DFT results

4H-SiC, antisite Si on the C sublattice complexed with a F interstitial defect (Si(C)–Fᵢ), quasi-cubic (k) C site, total magnetic moment 1 μB for q = +2 and 0 μB for q = +1, metastable configuration for q = +1 by HSE06 + one-dimensional multiphonon theory (remark: one charge is never the lowest (negative U); the carrier changes its orbital on the way; from an extrapolated curve; such values missed their lab check badly, and real capture can be far faster) => σp (direct multiphonon, 300 K, q = +1) 3.2e-18 cm², σp (direct multiphonon, 150 K, q = +1) 4.4e-19 cm², σp (direct multiphonon, 450 K, q = +1) 8.2e-18 cm², Cp (300 K, direct multiphonon capture, defect charge q = +1 before capture) 2.9e-11 cm³/s, thermal activation energy of σp near 300 K, hole capture by the defect in charge state +1 0.07 eV
GaP, P vacancy (VP), spin magnetic moments of 0 and 1 μB in charge states +3 and +2, respectively by DD-r2SCAN + one-dimensional multiphonon theory with HSE06 coupling (remark: one charge is never the lowest (negative U); such values missed their lab check badly, and real capture can be far faster) => σp (direct multiphonon, 300 K, q = +2) 1.3e-20 cm²
wurtzite GaN in P63mc, Cd on Ga's site next to a vacancy of Ga, net spin 2 μB at charge +2 and 1 μB at charge +1 by HSE06 + one-dimensional multiphonon theory (remark: the same atoms are lower as another defect; the carrier changes its orbital on the way; such values missed their lab check badly, and real capture can be far faster) => σp (direct multiphonon, 300 K, q = +1) 2.1e-18 cm², σp (direct multiphonon, 150 K, q = +1) 5e-19 cm², σp (direct multiphonon, 450 K, q = +1) 3.7e-18 cm², Cp (300 K, direct multiphonon capture, defect charge q = +1 before capture) 2.1e-11 cm³/s, thermal activation energy of σp near 300 K, hole capture by the defect in charge state +1 0.04 eV
zincblende Si₀.₅Ge₀.₅ in F-43m, #216, P atom occupying a Si lattice site complexed with a Si vacancy (PSi–VSi), ordered alloy, total magnetic moment 2 μB for q = -1 and 1 μB for q = -2 by HSE06 + one-dimensional multiphonon theory (remark: the same atoms are lower as another defect; the spin is unsure; from an extrapolated curve; other routes probably dominate; such values missed their lab check badly, and real capture can be far faster) => σp (direct multiphonon, 300 K, q = -2) 9.4e-23 cm², σp (direct multiphonon, 450 K, q = -2) 2.3e-20 cm², Cp (300 K, direct multiphonon capture, defect charge q = -2 before capture) 1.6e-15 cm³/s, thermal activation energy of σp near 300 K, hole capture by the defect in charge state -2 0.38 eV
ZrSiO4 in I41/amd, vacancy of Zr, net spin 0 μB at charge -2 and 1 μB at charge -3 by DD-r2SCAN + one-dimensional multiphonon theory with HSE06 coupling (remark: a lower electronic state was found; one charge is never the lowest (negative U); the carrier changes its orbital on the way; one vibration describes it poorly; near or past the s-wave limit, so it only shows fast capture; such values missed their lab check badly, and real capture can be far faster) => σp (direct multiphonon, 300 K, q = -3) 1.6e-13 cm²
ZnO, Cu atom occupying a Zn lattice site complexed with a Zn vacancy (CuZn–VZn), total magnetic moment 2 μB for q = -1 and 1 μB for q = -2, metastable configuration at q = -1 by HSE06 + one-dimensional multiphonon theory (remark: the carrier changes its orbital on the way; other routes probably dominate; such values missed their lab check badly, and real capture can be far faster) => electron capture cross-section σn at 300 K via direct multiphonon emission, defect charge q = -1 before capture 8.5e-22 cm², electron capture cross-section σn at 150 K via direct multiphonon emission, defect charge q = -1 before capture 5.5e-23 cm², electron capture cross-section σn at 450 K via direct multiphonon emission, defect charge q = -1 before capture 4.4e-21 cm², electron trapping coefficient at 300 K via direct multiphonon emission, trap charge state -1 prior to capture 2e-14 cm³/s, thermal activation energy of σn near 300 K, electron capture at q = -1 0.11 eV
InGaZnO4 in P2/m, Sn on In's site next to Zn on Ga's site, with its cations ordered, on the In site with 6 O neighbours at a mean 2.19 Å, net spin 1 μB at charge +1 and 0 μB at charge 0 by r2SCAN + one-dimensional multiphonon theory with HSE06 coupling (remark: one charge would lose its carrier to a band; from an extrapolated curve; such values missed their lab check badly, and real capture can be far faster) => σp (direct multiphonon, 300 K, q = 0) 7.3e-19 cm²
cubic In₂O₃, Ir atom occupying an In lattice site (IrIn), indium site having 6 oxygen neighbours, mean distance 2.18 Å, excess of spin-up over spin-down worth 2 μB at charge +2 and 1 μB at charge +1 by HISS + one-dimensional multiphonon theory with HSE06 coupling (remark: the host also self-traps holes; from an extrapolated curve; the repulsion is overstated; depends on where the coupling is taken; such values missed their lab check badly, and real capture can be far faster) => σp (direct multiphonon, 300 K, q = +1) 7.4e-22 cm²
monoclinic HfO₂ in P2₁/c, #14, Si atom occupying a Hf lattice site complexed with a H interstitial defect (Si(Hf)–Hᵢ), spin magnetic moments of 1 and 0 μB in charge states 0 and -1, respectively by DD-r2SCAN + one-dimensional multiphonon theory with HSE06 coupling (remark: one charge is never the lowest (negative U); one vibration describes it poorly; the host also self-traps holes; near or past the s-wave limit, so it only shows fast capture; such values missed their lab check badly, and real capture can be far faster) => σp (direct multiphonon, 300 K, q = -1) 1.5e-14 cm²
MgO, Pb atom occupying a Mg lattice site (PbMg), spin magnetic moments of 1 and 0 μB in charge states +1 and 0, respectively by HISS + one-dimensional multiphonon theory with HSE06 coupling (remark: other routes probably dominate; such values missed their lab check badly, and real capture can be far faster) => electron capture cross-section σn at 300 K via direct multiphonon emission, defect charge q = +1 before capture 3e-21 cm²
corundum (Al₂O₃), Li atom occupying an Al lattice site (LiAl), spin magnetic moments of 1 and 0 μB in charge states +1 and 0, respectively by r2SCAN + one-dimensional multiphonon theory with HSE06 coupling (remark: the spin is unsure; from an extrapolated curve; such values missed their lab check badly, and real capture can be far faster) => σp (direct multiphonon, 300 K, q = 0) 6.4e-17 cm²
Si2N2O in Cmc21, Cu on Si's site, net spin 2 μB at charge -1 and 1 μB at charge -2 by DD-r2SCAN + one-dimensional multiphonon theory with HSE06 coupling (remark: other routes probably dominate; depends on where the coupling is taken; such values missed their lab check badly, and real capture can be far faster) => σp (direct multiphonon, 300 K, q = -2) 4.1e-24 cm²
cassiterite (SnO₂), Bi atom occupying a Sn lattice site (BiSn), spin magnetic moments of 1 and 0 μB in charge states 0 and -1, respectively by r2SCAN + one-dimensional multiphonon theory with HSE06 coupling (remark: such values missed their lab check badly, and real capture can be far faster) => electron capture cross-section σn at 300 K via direct multiphonon emission, defect charge q = 0 before capture 1.3e-15 cm²
β-Si₃N₄, H interstitial defect complexed with a H interstitial defect (Hᵢ–Hᵢ), spin magnetic moments of 0 and 1 μB in charge states +2 and +1, respectively by r2SCAN + one-dimensional multiphonon theory with HSE06 coupling (remark: one charge is never the lowest (negative U); the pair isn't bound at some charges; one vibration describes it poorly; from an extrapolated curve; other routes probably dominate; such values missed their lab check badly, and real capture can be far faster) => electron capture cross-section σn at 300 K via direct multiphonon emission, defect charge q = +2 before capture 5.2e-15 cm²
HfZrO4 in Pc, Ge on Hf's site, net spin 1 μB at charge +1 and 0 μB at charge 0 by DD-r2SCAN + one-dimensional multiphonon theory with HSE06 coupling (remark: the host also self-traps holes; from an extrapolated curve; near or past the s-wave limit, so it only shows fast capture; such values missed their lab check badly, and real capture can be far faster) => σp (direct multiphonon, 300 K, q = 0) 2.6e-14 cm²
AlN, Sc atom occupying an Al lattice site complexed with an Al vacancy (ScAl–VAl), total magnetic moment 2 μB for q = +1 and 3 μB for q = 0, metastable configuration at q = 0 by HSE06 + one-dimensional multiphonon theory (remark: the spin is unsure; may be a broken-symmetry spin state; the pair isn't bound at some charges; such values missed their lab check badly, and real capture can be far faster) => σp (direct multiphonon, 300 K, q = 0) 5.4e-16 cm², σp (direct multiphonon, 150 K, q = 0) 5.7e-16 cm², σp (direct multiphonon, 450 K, q = 0) 5.9e-16 cm², Cp (300 K, direct multiphonon capture, defect charge q = 0 before capture) 5e-09 cm³/s, thermal activation energy of σp near 300 K, hole capture by the defect in charge state 0 0.00 eV
diamond cubic Si in Fd-3m, In on Si's site next to interstitial Ni, net spin 1 μB at charge 0 and 0 μB at charge -1, in a metastable form at charge -1 by r2SCAN + one-dimensional multiphonon theory with HSE06 coupling (remark: from an extrapolated curve; other routes probably dominate; such values missed their lab check badly, and real capture can be far faster) => σp (direct multiphonon, 300 K, q = -1) 2.9e-23 cm²
zincblende BN, native N interstitial (Nᵢ), spin magnetic moments of 2 and 1 μB in charge states +1 and 0, respectively by r2SCAN + one-dimensional multiphonon theory with HSE06 coupling (remark: the carrier changes its orbital on the way; such values missed their lab check badly, and real capture can be far faster) => σp (direct multiphonon, 300 K, q = 0) 3.6e-16 cm²
Ge, N at a substitutional site complexed with Sn at a substitutional site (NGe–SnGe), spin magnetic moments of 1 and 0 μB in charge states 0 and -1, respectively by r2SCAN + one-dimensional multiphonon theory with HSE06 coupling (remark: one vibration describes it poorly; from an extrapolated curve; such values missed their lab check badly, and real capture can be far faster) => σp (direct multiphonon, 300 K, q = -1) 1.8e-14 cm²
tetragonal SrTiO₃, Ir atom occupying a Ti lattice site (IrTi), spin magnetic moments of 3 and 2 μB in charge states +2 and +1, respectively by HISS + one-dimensional multiphonon theory with HSE06 coupling (remark: depends on the cell's size; may include a distortion of the host itself; depends on where the coupling is taken; such values missed their lab check badly, and real capture can be far faster) => σp (direct multiphonon, 300 K, q = +1) 1.2e-17 cm²
rutile (TiO₂), Au atom occupying a Ti lattice site (AuTi), spin magnetic moments of 0 and 1 μB in charge states +1 and 0, respectively by DD-r2SCAN + one-dimensional multiphonon theory with HSE06 coupling (remark: one charge is never the lowest (negative U); depends on the cell's size; the host also self-traps holes; a lower state was found; other routes probably dominate; depends on where the coupling is taken; such values missed their lab check badly, and real capture can be far faster) => σp (direct multiphonon, 300 K, q = 0) 4.4e-23 cm²
rhombohedral LaAlO3 in R-3c, Cr on Al's site, net spin 2 μB at charge +1 and 3 μB at charge 0 by DD-r2SCAN + one-dimensional multiphonon theory with HSE06 coupling (remark: the carrier changes its orbital on the way; from an extrapolated curve; depends on where the coupling is taken; such values missed their lab check badly, and real capture can be far faster) => σp (direct multiphonon, 300 K, q = 0) 1.2e-16 cm²
hexagonal La₂O₃ in P-3m1, #164, N atom occupying an O lattice site (NO), spin magnetic moments of 1 and 0 μB in charge states 0 and -1, respectively by r2SCAN + one-dimensional multiphonon theory with HSE06 coupling (remark: the host also self-traps holes; other routes probably dominate; such values missed their lab check badly, and real capture can be far faster) => σp (direct multiphonon, 300 K, q = -1) 6.5e-18 cm²
cubic Y2O3 in Ia-3, Mn on Y's site, on the Y site with 6 O neighbours at a mean 2.28 Å, net spin 3 μB at charge +1 and 4 μB at charge 0 by HISS + one-dimensional multiphonon theory with HSE06 coupling (remark: the host also self-traps holes; such values missed their lab check badly, and real capture can be far faster) => σp (direct multiphonon, 300 K, q = 0) 8e-17 cm²
monoclinic Ga₂O₃, S atom occupying an O lattice site complexed with a Ga vacancy (SO–VGa), on the 4-fold O-coordinated Ga site (mean Ga–O 1.84 Å) and the 4-fold Ga-coordinated O site (mean O–Ga 2.01 Å), magnetic moment 1 μB in the +2 charge state and 0 μB in the +1 state, metastable configuration for charges +2 and +1 by DD-r2SCAN + one-dimensional multiphonon theory with HSE06 coupling (remark: it has rearranged away from the named sites; one charge is never the lowest (negative U); the same atoms are lower as another defect; other routes probably dominate; such values missed their lab check badly, and real capture can be far faster) => electron capture cross-section σn at 300 K via direct multiphonon emission, defect charge q = +2 before capture 5.9e-19 cm²
InP, Pt atom occupying an In lattice site (PtIn), spin magnetic moments of 2 and 3 μB in charge states +1 and 0, respectively by HSE06 + one-dimensional multiphonon theory (remark: the spin is unsure; from an extrapolated curve; such values missed their lab check badly, and real capture can be far faster) => σp (direct multiphonon, 300 K, q = 0) 9.8e-15 cm², σp (direct multiphonon, 150 K, q = 0) 5.4e-15 cm², σp (direct multiphonon, 450 K, q = 0) 1.3e-14 cm², Cp (300 K, direct multiphonon capture, defect charge q = 0 before capture) 1.4e-07 cm³/s, thermal activation energy of σp near 300 K, hole capture by the defect in charge state 0 0.02 eV
zinc-blende CdTe in F-43m, Ru on Cd's site, net spin 1 μB at charge +1 and 2 μB at charge 0, in a metastable form at charge 0 by r2SCAN + one-dimensional multiphonon theory with HSE06 coupling (remark: the carrier changes its orbital on the way; from an extrapolated curve; other routes probably dominate; such values missed their lab check badly, and real capture can be far faster) => electron capture cross-section σn at 300 K via direct multiphonon emission, defect charge q = +1 before capture 1.1e-18 cm²
ZB gallium(III) arsenide, Tc at the Ga position, net magnetization 1 μB (q = +1), 0 μB (q = 0) by r2SCAN + one-dimensional multiphonon theory with HSE06 coupling (remark: other routes probably dominate; such values missed their lab check badly, and real capture can be far faster) => σp (direct multiphonon, 300 K, q = 0) 6.7e-18 cm²
quartz-type GeO₂, Al atom occupying a Ge lattice site (AlGe), total magnetic moment 2 μB for q = +1 and 1 μB for q = 0, metastable configuration at q = 0 by HISS + one-dimensional multiphonon theory with HSE06 coupling (remark: the carrier changes its orbital on the way; from an extrapolated curve; near or past the s-wave limit, so it only shows fast capture; such values missed their lab check badly, and real capture can be far faster) => σp (direct multiphonon, 300 K, q = 0) 1.3e-14 cm²
alpha-quartz SiO2 in P3221, C on Si's site next to a vacancy of O, net spin 0 μB at charge 0 and 1 μB at charge -1, in a metastable form at charge 0 by HISS + one-dimensional multiphonon theory with HSE06 coupling (remark: it has rearranged away from the named sites; such values missed their lab check badly, and real capture can be far faster) => electron capture cross-section σn at 300 K via direct multiphonon emission, defect charge q = 0 before capture 4.6e-20 cm²